formula  symmetry  system  functional  remark  result  experimental value
IrAg₂Zn₈  Immm, #71  -  PET-MAD-S 1.6 (machine-learned potential)  -  cell volume per atom 14.8 Å³/atom  -
VCrFe  P4/nmm, #129  -  GGA-PBEsol  -  density of electronic states g(E) within roughly 0.2 eV on either side of the Fermi level 0.673 states/eV per atom; spin polarization around the Fermi energy -1.03 %; largest local magnetic moment (spin contribution) 1.760 μB  -
CrPd₃Cu₃  P6₃/m, #176  (0001) face, 11.0 Å thick layer  GAM  not the ground state  work function φ 4.66 eV  -
La₃AgO₆  P2/m, #10  (110) face, 9.5 Å thick layer  r2SCAN+D3(BJ)-ATM  -  VBM depth below vacuum 5.56 eV  -
La2CoPdC  P4/mmm  -  HSEsol  -  density of electronic states g(E) within roughly 0.4 eV on either side of the Fermi level 0.413 states/eV per atom  -
monocalcium aluminate (CaAl₂O₄)  P2₁/m, #11  (010) face, 5.7 Å thick layer  HSE  -  calculated band gap 5.18 eV  -
GdIrIn  P31m  Mn substituting for Ir (next to 6 Gd and 3 In), 1 in 9  HSE12s  -  density of electronic states g(E) within roughly 0.4 eV on either side of the Fermi level 0.546 states/eV per atom; spin polarization around the Fermi energy 7.03 %; cell spin magnetic moment 70.72 μB; largest local magnetic moment (spin contribution) 7.181 μB  -
perovskite InCrO₃  -  (100) face, 10.7 Å thick layer  r²SCAN  not the ground state  total magnetic moment per atom 0.60 μB per atom  -
WO3  P4/nmm  La substituting for W, 1 in 8  optB86b-vdW  doubtful  calculated width of the largest electronic gap close to E_F 0.898 eV  undoped WO3 (P21/c): band gap = 2.8 eV (approximate)
CrNi₆Sb  P4/mmm, #123  neutral vacancy on the Ni sublattice (V_Ni) (next to 4 Cr and 8 Ni), 32-atom supercell, referenced to the pure elements  GGA-PBEsol  -  E_f 2.17 eV  -
Co2PdNi2  -  (10-11) film, about 9 Å thick (on the ordered crystal's own axes), with Pt for the outermost Pd  r²SCAN  -  density of electronic states g(E) within roughly 0.2 eV on either side of the Fermi level 0.990 states/eV per atom; spin polarization around the Fermi energy -66.63 %; largest local magnetic moment (spin contribution) 2.034 μB  -
wurtzite zinc oxide  -  Be-on-Zn substitution (Be_Zn), 1 out of 18  HSE  -  calculated width of the largest electronic gap close to E_F 2.661 eV; calculated energy gap between occupied and unoccupied states 2.661 eV  undoped ZnO (P63mc): band gap = 3.2 eV (300 K)
PtCu6  R-3m  (10-11) surface, 10.4 Å film  GGA-PBEsol  -  γ_surf 1.83 J/m^2  -
Sc₅CO₅  C2/m, #12  (100) face, 14.2 Å thick layer  HSE  -  work function φ 2.07 eV  -
Sn9Ge3Si8  C2  -  GGA-PBEsol  doubtful: it relaxed to a cell whose proportions differ from the given one's by over 8%  formation enthalpy 0.12 eV per atom  -
NiCu  R3̄m, #166  (101̄1) face, 8.5 Å thick layer  EV93  -  work function φ 4.13 eV  -